Simulation summary

r2SCAN+rVV10 gives an I atom (bonded to Co and Si of the surface) of reacted HI (split into I (on Co and Si) and H (on Co)) on clean Si-Co-Si trilayer-terminated CoSi2(111) (coverage 0.91 per nm²) (remark: other products may be lower) an interatomic distance of the I-Co bond (adsorbate to substrate) of 2.63 Å, an interatomic distance of the I-Si bond (adsorbate to substrate) of 2.72 Å and a height relative to the topmost heavy atom of the surface before adsorption of 2.1 Å.

LAK on r2SCAN geometries predicts that an O atom (bonded to 1 In and 2 Zn; 3.35 Å from the defect) at an O vacancy (charge +2; the missing O was bonded to 1 In, 1 Ga and 1 Zn; nearest metals In at 2.3 Å, Zn at 2.5 Å, Ga at 2.7 Å, In at 3.4 Å and In at 3.5 Å) in amorphous In-Ga-Zn-O (In:Ga:Zn = 1:1:4) (remark: such values missed their lab check; a learned potential made the glass; the sign means little, as η is near 1) has a C_Q(¹⁷O) of 3.21 MHz.

CCSD(T)//ωB97X-D3(BJ) predicts that the gas-phase dissociative ionization e⁻ + BHMeCl → BHMe⁺ + Cl + 2 e⁻ (remark: not checked against measurements) has a thermodynamic threshold energy at 0 K of 12.30 eV.

DFT (r2SCAN) gives the O vacancy paired with Mg at the Ga position in beta-gallia (charge +1, on the O site with 4 Ga at 1.87 to 2.08 Å and the Ga site with 6 O at 1.94 to 2.08 Å) a 2-atom average of the O net atomic charge (Bader) at 2.1 Å from the defect center of -1.34 e, a 2-atom average of the O net atomic charge (Bader) at 2.2 Å from the defect center of -1.35 e, a 2-atom average of the Ga net atomic charge (Bader) at 2.7 Å from the defect center of 1.94 e, an atoms-in-molecules (AIM) charge of one oxygen atom 2.9 Å from the defect's center of -1.29 e, an atoms-in-molecules (AIM) charge of one oxygen atom 3.0 Å from the defect's center of -1.35 e and a 2-atom average of the Ga net atomic charge (Bader) at 3.2 Å from the defect center of 1.99 e.